Computed values

- Au₂Ag₃Zn₆, (001)-oriented film, about 10 Å thick (on the ordered crystal's own axes), with Pt for the outermost Au: DFT (r2SCAN) average DOS within approximately ±0.2 eV of the Fermi level 0.315 states/eV per atom
- UReB₄ (Cmmm): DFT (PBEsol) volume per atom 10.0 Å³ per atom
- SrLaAgSTe₂ (Cmcm), (0 1 0) face, 7.2 Å film: BEEF-vdW (remark: doubtful: it includes the strain energy of another functional's geometry) surface energy per unit area 0.50 J/m²
- In₅Ga₃Te₂Se₆ (P3m1), neutral In(Se) (site 5 of 6), 48-atom cell: mBEEF (remark: doubtful: the moment doesn't fit the electron count, so bands are partly filled on this k-mesh) M_tot per cell 0.759 μ_B, highest spin magnetic moment among all atomic sites 0.113 μ_B
- Zr₄VN₄ (I4/m): MS-PBEl (remark: doubtful: it includes the strain energy of another functional's geometry) ΔEf -1.41 eV per atom
- Cd₂Hg₂STe₃ (Cm): hybrid DFT (HSE06) (remark: doubtful: it includes the strain energy of another functional's geometry) ΔEf -0.42 eV per atom
- Ba₂YMoO₆ (Fm-3m), (1 1 0) face, 8.8 Å film: DFT (r2SCAN) nearest-neighbor distance averaged over all atoms 2.137 Å, slab thickness between the outermost nuclei 8.366 Å, shortest interatomic contact 1.780 Å
- AlB2-type magnesium diboride (P6/mmm), (10-11) face, 10.6 Å film: HSEsol (remark: doubtful: it includes the strain energy of another functional's geometry) surface energy per unit area 2.02 J/m²
- AuCuSn₂ (P1), neutral Cuᵢ, 24-atom cell: r²SCAN+D3(BJ) average DOS within approximately ±0.4 eV of the Fermi level 0.351 states/eV per atom
- rutile VO2 (P42/mnm), (100) surface, 4.5 Å film: DFT (r2SCAN) nearest-neighbor distance averaged over all atoms 1.796 Å, slab thickness between the outermost nuclei 4.140 Å, shortest interatomic contact 1.792 Å
- Mn₄CoTe₆ (R-3): DFT (r2SCAN) (remark: doubtful) volume per atom 24.8 Å³ per atom
- Ti₂CuAl (Pmmm), neutral Ti(Cu), 32-atom cell: DFT (r2SCAN) average outward movement of the atoms coordinating the defect site 0.050 Å, largest host-atom relaxation distance 0.147 Å